According to r²SCAN+rVV10, PrTbO2Br2 (space group No. 99) has a mean atomic volume of 20 Å³ per atom. According to r²SCAN, NiAl2 (space group No. 139) has a G of 77.7 GPa, a modulus of elasticity of 193 GPa, a transverse contraction ratio of 0.24, a crystal density of 4.19 g/cm3, a bulk modulus B of 124 GPa and a universal anisotropy index (5G_V/G_R + K_V/K_R − 6) of 0.05. At the r²SCAN level, Na3MnTi2S6 (space group No. 2) shows a minimum titanium–sulfur bond distance d_min of 2.43 Å, a minimum manganese–sulfur bond distance d_min of 2.54 Å and a minimum sodium–sulfur bond distance d_min of 2.79 Å. At the r²SCAN level, Ti4CoSi (space group No. 124) shows a mean atomic volume of 15 Å³ per atom. At the r²SCAN level, LaNiP2 (space group No. 119) shows a lightness in the CIE L*a*b* color space of 68, an a* of 2, a CIELAB b* (+ yellow, − blue) of -3 and a C* of 4. According to r²SCAN, Fe3Ni2 (space group No. 123) has a Fe 3d projected DOS at the Fermi level (states/eV per Fe atom) of 0.67 and a Ni 3d projected DOS at the Fermi level (states/eV per Ni atom) of 0.40. According to r²SCAN+U+rVV10, KLiFeBr4 (space group I-4) has a density of states effective mass for electrons of 22 m₀, an effective density of states for electrons at T = 300 K of 2.7e+21 cm⁻³, an energy distance to the next-lowest conduction band with the same spin orientation of 0.30 eV, a density-of-states mass m_d* for holes of 17 m₀, a N_v at 300 K of 1.7e+21 cm⁻³ and a splitting between the top valence band and the next same-spin band of 0.29 eV. At the r²SCAN level, Y3Cu5 (space group No. 63) shows a bare Drude plasma energy of 3.19 eV, a lowest principal unscreened plasma frequency of 2.30 eV, a lowest plasmon energy ħω_pl of 12.97 eV, a quasi-static Q_LSPR (−ε_1/ε_2) at 633 nm of 1.1, a fraction of incident sunlight absorbed by an opaque specimen of 33 % and a daylight transmittance of a 10 nm film of 40 %. According to r²SCAN, Ag6InSb (space group No. 123) has a bare Drude plasma energy of 6.34 eV, a lowest principal unscreened plasma frequency of 5.48 eV, a quasi-static Q_LSPR (−ε_1/ε_2) at 633 nm of 0.88, a fraction of incident sunlight absorbed by an opaque specimen of 25 %, a daylight transmittance of a 10 nm film of 29 % and a hyperbolic bandwidth of 0.00 eV. At the r²SCAN+rVV10 level, RbTl2TmI6 (space group No. 146) shows an electron eff. mass (ab plane) of 3.3 m₀ and an electron mass parallel to the c-axis of 1.9 m₀. According to r²SCAN, KNaNdNbO5 (space group No. 129) has an electron eff. mass (ab plane) of 0.78 m₀ and an electron mass parallel to the c-axis of 1.2 m₀. According to r²SCAN, Pd20Te7 (space group R-3) has a number of 4d electrons per palladium atom in filled states of 9.4, a Pd 4d-band center vs. E_F (occupied states) of -2.80 eV, a number of 5s electrons per tellurium atom in filled states of 1.7, a Te 5s-band center vs. E_F (occupied states) of -12.70 eV, a number of 5p electrons per tellurium atom in filled states of 3.9 and a Te 5p-band center vs. E_F (occupied states) of -5.18 eV.